Calculated properties

HSE06@PBE predicts that a 2D sheet of Si3C5 (+0.8% biaxial strain in its plane) (remark: doubtful) has a valence band maximum below the vacuum level of 5.43 eV.